Simulation summary

compound & case & theory & effective coordination number of O & mean bond length of O [Å] \\
\hline
monoclinic (P21/c) ZrO$_{2}$ where La and Sc occupy 3.12% and 3.12% of the cation sites and compensating vacancies occupy 1.56% of the O sites & zero pressure, one Zr$_{30}$LaScO$_{63}$ SQS & r2SCAN+rVV10 & 3.4 & 2.144 \\
orthorhombic antipolar Hf$_{0.5}$Zr$_{0.5}$O$_{2}$ (space group No. 61, Pbca) containing barium on 3.12% of its cation sites and charge-balancing oxygen vacancies on 1.56% of its O sites & in-plane lattice fixed to the polar phase's (001) plane at -1% biaxial strain, most stable orientation of this phase, one Zr$_{16}$Hf$_{15}$BaO$_{63}$ special quasirandom structure & r2SCAN+rVV10 & 3.3 & 2.131 \\
polar orthorhombic (Pca21) HfO2 with Sr on 6.25% of the cation sites and W on 6.25% of the cation sites & stress-free, one quasi-random Hf28Sr2W2O64 cell & r2SCAN+rVV10 & 3.2 & 2.116 \\
antipolar Pbca-ZrO$_{2}$ with 3.12% of the host cations replaced by germanium and 3.12% by tin & zero pressure, one Zr$_{30}$GeSnO$_{64}$ SQS & r2SCAN+rVV10 & 3.4 & 2.137 \\
monoclinic (P21/c) HfO2 with Ca on 6.25% of the cation sites and Ta on 12.5% of the cation sites & stress-free, one quasi-random Hf26Ta4Ca2O64 cell & r2SCAN+rVV10 & 3.3 & 2.117 \\
antipolar orthorhombic (Pbca) HfO2 with Al on 6.25% of the cation sites and P on 6.25% of the cation sites & stress-free, one quasi-random Hf28Al2P2O64 cell & r2SCAN+rVV10 & 3.0 & 2.034 \\
polar orthorhombic (Pca21) Hf0.5Zr0.5O2 with Ba on 6.25% of the cation sites and compensating vacancies on 3.12% of the O sites & clamped to the polar phase's (111) plane at -2% biaxial strain, in its own lowest orientation, one quasi-random Hf15Zr15Ba2O62 cell & r2SCAN+rVV10 & 3.2 & 2.119 \\